First-principles data

amorphous InGaZnO4 (cooled at 270 K/ps), Zn atom (bonded to 4 O; 3.93 Å from the defect) (the higher in coupling of 2 such) at an O vacancy holding one H (charge +1; as H on metal; the missing O was bonded to 1 In, 1 Ga and 2 Zn; nearest metals Zn at 1.6 Å, In at 2.2 Å, Zn at 2.6 Å, Ga at 3.1 Å and In at 3.4 Å)
functional: DFT-r2SCAN
remark: such values missed their lab check; a learned potential made the glass; includes a lasting rearrangement of the glass
⁶⁷Zn quadrupole coupling constant (C_Q): 33.3 MHz
asymmetry ηQ of the quadrupole coupling tensor: 0.54